thermal atomic layer deposition of W on W(110) from W(C6H6)2 and (CH3)3CNH2, with W(C6H6)2 dosed first, doses: 10 Pa for 2 s then 100 Pa for 10 s, with 5 s purges; a mean-field microkinetic model on rev-vdW-DF2 (worse than guessing on published processes) (remark: this model missed its lab check; the model has no sink for the precursor's carbon, so any that stays limits growth; no growth of W, with solid WC favoured; that may be false, as this functional puts deposition too far uphill); net W growth per cycle (300 °C) 0.00 atoms/nm²; net W growth per cycle (400 °C) 0.00 atoms/nm²